Simulation summary

compound  symmetry  system  theory  result
sphalerite (zinc sulfide)  -  neutral v_S, 32-atom simulation cell, Zn-rich chemical potentials  PBE  formation energy 1.99 eV
NiAs-type titanium arsenide  -  (112̄0) face, 3.6 Å slab  LDA  computed band gap 0.00 eV
MgCuO₂  Pmn2₁  (100) face, 8.3 Å slab  PBEsol  work function 5.20 eV
InBNP  P3m1  (112̄0) face, 6.8 Å slab  PBE  electron affinity 4.35 eV
Hf₂N₂O  C2/c  (001) face, 4.8 Å slab  LDA  electron affinity 2.53 eV
Ge₅Si₁₁  Pm  neutral v_Si (site 1 of 11), supercell size: 32 atoms  LDA  computed gap between filled and empty levels 0.000 eV
Hf4S4Te3Se  -  sheet  PBEsol  highest zone-centre vibration of the computed cell 299.8 cm⁻¹
NbWCrN₃  P3m1  -  r2SCAN  density of states within about 0.4 eV of the Fermi level 0.533 states/eV per atom